[r2SCAN shifted to the HSE06 gap] ordered Zr0.5Ti0.5IrAs [Pm, no. 6]: refractive index at long wavelengths = 3.93, electronic permittivity = 15.4, refractive index at 589 nm = 4.64, birefringence at long wavelengths = 0.016, birefringence at 589 nm = 0.036, onset of direct absorption at 1 per μm = 1.35 eV
[r2SCAN+rVV10 shifted to the HSE06 gap] Cl2 F2 In1 Rb1 [P4/mmm, no. 123]: refractive index at long wavelengths = 1.59, electronic permittivity = 2.53, refractive index at 589 nm = 1.61, birefringence at long wavelengths = 0.097, birefringence at 589 nm = 0.107, Abbe number = 47